Compound  Symmetry  Functional  Remark  Energy relative to the composition-weighted average of Sr3SeTe2 and Ba3SeTe2 in their Immm forms [meV/atom]
Sr3Ba3Se2Te4  C2, monoclinic  DFT (LDA)  doubtful: it includes the strain energy of another functional's geometry  14.85